First-principles data

formula; symmetry; method; result
La2Ru2Cu; Immm; r2SCAN meta-GGA; "ε1 at 633 nm 5.8; ε″(633 nm) 25"
BiGa2Se4; P4/nnc; r2SCAN+rVV10; bulk modulus of elasticity 25.0 GPa